WC gives delafossite CuInO2 (R-3m, rhombohedral) (remark: doubtful: the gap is so narrow that the bands may be inverted) a CBM effective mass of 0.46 m_0.